{"compound": "tetragonal BaIrPb", "space_group": "P4/nmm, tetragonal", "method": "SCAN", "density of states within about 0.2 eV of the Fermi energy [states/eV per atom]": 0.653}
{"compound": "cubic CrRh2Sn", "space_group": "Fm-3m, cubic", "method": "hybrid DFT (HSE06)", "remark": "doubtful: it includes the strain energy of another functional's geometry", "formation enthalpy [eV/atom]": -0.6}
{"compound": "tetragonal PbCdF4", "space_group": "P4/mmm, tetragonal", "system": "pressurized to 15 GPa", "method": "hybrid DFT (HSE06)", "computed minimum direct band gap [eV]": 5.373}
{"compound": "GaAl5N5Sb", "space_group": "P3m1", "method": "HSE12s", "computed energy band gap [eV]": 0.0}